DFT results

According to r²SCAN, a disordered solid solution of BaSi0.25Ge0.75O3 in P212121 has an average Si–O bond length of 1.64 Å and an average Ge–O bond length of 1.76 Å.
At the r2SCAN+rVV10 level, a disordered solid solution of Pb0.636Mg0.364S in Fm-3m shows an average Pb–S bond length of 2.95 Å and an average Mg–S bond length of 2.73 Å.
According to r2SCAN+U, a disordered solid solution of NiMgGeO4 in Fd-3m has an average Ni–O bond length of 2.07 Å and an average Mg–O bond length of 2.06 Å.
At the r2SCAN+U level, a disordered solid solution of Zn0.75Ni0.25Cr2O4 in Fd-3m shows an average Zn–O bond length of 1.96 Å and an average Ni–O bond length of 1.97 Å.
At the r²SCAN level, a disordered solid solution of Zr0.95Ti0.05O2 in P21/c shows an average Zr–O bond length of 2.16 Å and an average Ti–O bond length of 2.10 Å.
At the r²SCAN level, a disordered solid solution of Cu2Zn0.25Mn0.75SiSe4 in Pmn21 shows an average Zn–Se bond length of 2.48 Å and an average Mn–Se bond length of 2.54 Å.
According to r2SCAN+rVV10, a random alloy of MoS1.257Se0.743 in R3m has an average Mo–S bond length of 2.41 Å and an average Mo–Se bond length of 2.52 Å.
At the r²SCAN level, a random alloy of Mg1.857Ni0.143Si in Fm-3m shows an average Mg–Si bond length of 2.74 Å and an average Ni–Si bond length of 2.52 Å.
At the r2SCAN+rVV10 level, a disordered solid solution of In3.5Ga3.5Te10 in R32 shows an average In–Ga bond length of 2.63 Å, an average In–Te bond length of 2.82 Å and an average Ga–Te bond length of 2.65 Å.
At the r2SCAN+rVV10 level, a disordered solid solution of Hf0.259Zr0.741Se2 in P-3m1 shows an average Hf–Se bond length of 2.67 Å and an average Zr–Se bond length of 2.69 Å.
According to r2SCAN+U, a disordered solid solution of La0.375Y0.625VO3 in P21/c has an average La–O bond length of 2.54 Å and an average Y–O bond length of 2.45 Å.
According to r²SCAN, a disordered solid solution of (In0.375Al0.625)2O3 in R-3c has an average In–O bond length of 2.15 Å and an average Al–O bond length of 1.96 Å.
At the r²SCAN level, a disordered solid solution of Nb0.5V0.5Si2 in P6222 shows an average Nb–Si bond length of 2.67 Å and an average V–Si bond length of 2.62 Å.
According to r²SCAN, a random alloy of Cu3As0.375Sb0.625Se4 in I-42m has an average As–Se bond length of 2.48 Å and an average Sb–Se bond length of 2.60 Å.
At the r²SCAN level, a disordered solid solution of Zn0.75Mg0.25GeO3 in R-3 shows an average Zn–O bond length of 2.14 Å and an average Mg–O bond length of 2.11 Å.
At the r²SCAN level, a disordered solid solution of Ag0.492Al0.508 in Fm-3m shows a ⟨d_NN(Ag–Ag)⟩ of 2.91 Å, an average Ag–Al bond length of 2.82 Å and a ⟨d_NN(Al–Al)⟩ of 2.86 Å.